First-principles data

* AcRuGa2 in Cmcm: r2SCAN formation energy from the elements -0.51 eV/atom
* Ir2Ga9 in Pc, interstitial H: r2SCAN interstitial hydrogen binding energy -0.28 eV, ΔV on adding one H atom 3.2 Å3, M_tot(host cell + one H atom) − M_tot(host cell) 0.00 μB
* BaAgBi in P63/mmc, (10-11) surface: r2SCAN ionisation energy 2.71 eV
* Cd1 O4 S1 in I4_1/amd: r2SCAN magnetization M 0.00 μB/atom
* Cr1 Cu1 O4 in I-4: r2SCAN+U formation energy from the elements -1.32 eV/atom
* Ca2 F7 Y1 in C2: HSE06 calculated band gap Eg 9.41 eV
* threefold-coordinated oxygen vacancy adjacent to Al in polar HfO2 at Δμ(O) = −2 eV: VASP (PBEsol, Makov-Payne) trap depth Et for the first electron 1.19 eV, optical ionisation energy of the first captured electron 2.22 eV, correlation energy U of the defect center 0.172 eV, Eb 1.19 eV
* Cu on Pd(100) at −2% strain, at 340 K and 0.2 ML/s: PBE barriers and bonds in kinetic Monte Carlo log₁₀ of the island number density in cm⁻² 13.00, uncoated seed fraction at a nominal thickness of 1 ML 1.05 %
* calcium defect in Al18Ga18N36: VASP (PBE) energy of the defect level above the VB edge 0.5633 eV, log₁₀ of the hole capture coefficient Cp -6.94 cm³/s, temperature of the DLTS peak 277 K, radiative capture coefficient for electrons 0.453 10⁻¹³ cm³/s
* ThN2H2 in Pnma, (100) surface: r2SCAN+rVV10 E_surf 0.67 J/m²
* Br2 P1 Y2 in R-3m: rev-vdW-DF2 calculated band gap Eg 0.00 eV
* Ru2VGe in Fm-3m: r2SCAN mean atomic volume 13.4 Å³ per atom
* Ba1 I5 In2 Li1 in Cmc2_1: r2SCAN+rVV10 magnetization M 0.00 μB/atom
* Ir1 Os2 Re2 in R-3m: r2SCAN formation energy from the elements -0.12 eV/atom
* 1.04 µm layer of doped (5 × 10¹⁵/cm³) AlAs: diode avalanche simulation with ionisation coefficients from HSE06-matched PBE bands and PBE phonons VBR 48.4 V
* SiO2: α-quartz with 1 F and 2 H added, in charge state −1, structure c30a23: our DFT code (PBEsol) energy referenced to the starting point -1.24 eV